Computed values

Calculations on Pr3WO6(BO3) (P63) with r2SCAN yield an energy offset between the first and second valence bands of 0.00 eV.